Simulation summary

| Formula | Symmetry | Case | Method | EA [eV] | experiment |
|---|---|---|---|---|---|
| alpha-Ga2O3 | R-3c | (11-20) surface, 5.0 Å film | r2SCAN+rVV10 | 5.06 | Ga2O3 (β): electron affinity 4 eV (bulk) |
| NaInSi2O6 pyroxene | - | (001) surface, 5.1 Å thick layer | hybrid DFT (HSE06) | 4.05 | - |